Computed values

Au5Ta in No. 123 by HSE06 => theoretical band gap 0.0 eV
Al5GaP6 in No. 115, at 3 GPa by evGW@r²SCAN => theoretical band gap 2.4 eV
NbTaW4 in No. 164 by r2SCAN => theoretical band gap 0.0 eV
LiFeBr4 in I-4, on the lattice of LiFeCl4 by HSE06 (remark: doubtful: it relaxed to a cell whose proportions differ from the given one's by over 8%) => theoretical band gap 2.9 eV
Nb2PdPt in No. 123 by HSE06 => theoretical band gap 0.0 eV
Y2O2Se in P-3m1, +3.6% biaxial strain in the (0001) plane by HSE06 => theoretical band gap 3.5 eV
F4MgRbTl in No. 107 by WC => theoretical band gap 4.1 eV
CdCu2SSe3Sn in No. 8 by HISS => theoretical band gap 1.3 eV